Compound & Case & Theory & Bader charge of As (ground state) [e] & Change in the Bader charge of As (from the perfect crystal) [e] \\
\hline
cubic GaAs & N dopant on an As site, charge 0, atom: As with 4 Ga at 2.45 to 2.50 Å, 3.9 Å from the defect & DFT-r2SCAN & -0.67 & 0.00 \\